Simulation summary

| Crystal | Case | Functional | Molecular dipole moment [D] |
|---|---|---|---|
| gaseous GaCl2(AsH3) | name: (arsine)dichlorogallium | ωB97M-V without VV10//ωB97X-D3(BJ) | 4.87 |